Calculated properties

crystal, symmetry, functional, remark, energy of mixing from ScZrIn and ScTiIn in the P63/mmc structure [meV/atom]
Sc2ZrTiIn2, P-3m1, hybrid DFT (HSE06), doubtful: the reference from which the result counts may be unsound, -36.74